Calculated properties

La2SiO5 in P2_1/c by PBEsol, at the ground state's structure -> predicted Ce³⁺ 5d level position below the host CBM 0.48 eV
Y2O3 in R-3 by PBEsol, at the ground state's structure -> predicted Ce³⁺ 5d level position below the host CBM 0.14 eV